{"compound": "MgSbSr", "space_group": "I4/mmm", "method": "GGA-PBEsol", "ΔH_f [eV atom⁻¹]": -0.76}
{"compound": "ScAlN2", "space_group": "Pmc21", "method": "HSE", "remark": "doubtful: it includes the strain energy of another functional's geometry", "ΔH_f [eV atom⁻¹]": -1.64}